Computed values

With r2SCAN, we obtain for a free-standing [10-10] NW (diameter 0.48 nm) of Re (P6_3/mmc) (6-atom repeat unit, axial transport at 300 K) (remark: not checked against measurements; magnetic here, unlike the bulk, perhaps spuriously; functionals differ widely on its moments; another spin state competes; another spin state is nearly tied, and may conduct very differently) a ballistic conductance for a Fermi level shift of -0.2 eV of 1.96 G₀, a ballistic conductance for a Fermi level shift of -0.1 eV of 2.09 G₀, a ballistic conductance for a Fermi level shift of +0.1 eV of 1.33 G₀ and a ballistic conductance for a Fermi level shift of +0.2 eV of 1.01 G₀.